DFT (r2SCAN) gives a (100) slab of RhPd4Ni4 (thickness: approx. 8 Å, indexing: ordered cell, substitution: Pt for outermost Ni) (remark: doubtful) a work function of 5.04 eV. EAM (force field) predicts that the (0001) surface of TaCo3 (P63/mmc) (8.2 Å film) has a surface energy of 2.05 J/m².